Computed values

Crystal & Case & Functional & Remark & Result \\
\hline
reaction Al(C2H5)(EtCp)* → Al(C2H5)* + (EtCp)* on Al/Co-terminated CoAl(110) & - & rev-vdW-DF2 & the saddle has no imaginary mode on a rigid slab & length of the breaking Al-C bond in the transition state 3.11 Å; transition-state net Bader charge of the adsorbate -0.10 e; ΔE_ZPE‡ for the forward reaction 0.00 eV \\
gas-phase abstraction Ru(C2H5)Cp(CO)2 + NH2 → Ru(C2H4)Cp(CO)2 + NH3 & - & ωB97M-V//ωB97X-D3(BJ) & - & Eckart tunnelling factor κ at 100 °C for the highest TS 5.4; Eckart tunnelling factor κ at 200 °C for the highest TS 2.8; Eckart tunnelling factor κ at 300 °C for the highest TS 2; Eckart tunnelling factor κ at 400 °C for the highest TS 1.7 \\
a-In–Ga–Zn–O with cation ratio In:Ga:Zn = 2:2:1 & O atom (bonded to 1 In and 2 Ga at 1.85 to 2.15 Å), quenched, defect-free, sample ID 6 & r²SCAN & such values missed their lab check; a learned potential made the glass & ¹⁷O QCC (C_Q) 5.00 MHz; electric-field-gradient (EFG) asymmetry η 0.43 \\
regular In-O bonding site near the all-amorphous interface of Al₂O₃ on InGaZnO₄ & 3.3 Å into the amorphous InGaZnO4 from interface 2, total charge 0, reaction: In-O + H2 → In-H + H-O & r²SCAN & one path at one site in one model; may include a change elsewhere in the stack; the products have a lower arrangement; not checked against measurements & energy of the reaction-path end point relative to the neutral site and H₂ at infinite separation 1.06 eV \\